First-principles data

K3Cl2Br (P-3m1, no. 164) by DFT (PBE) → volume 29.6 Å3/atom